Calculated properties

At the DFT (r2SCAN) level, La2ScAlO6 [I4/m] (+3% biaxial strain in the (001) plane, other dimensions held) shows an energy relative to the unstrained cell of 24.09 meV/atom and a mean in-plane stress, positive in tension of 10.23 GPa.